F solute at an asymmetric Σ75 (3 -4 0)/(2 -11 10) boundary (θ = 52.2°) in BCC Mo, lowest arrangement found, 1.34 solute atoms per nm²
functional: DFT-r2SCAN
min. F-Mo interatomic distance, d_min: 2.11 Å
Bader charge averaged over the fluorine impurity atoms: -0.81 e
⟨V_Voronoi⟩ of solute F: 13.3 Å^3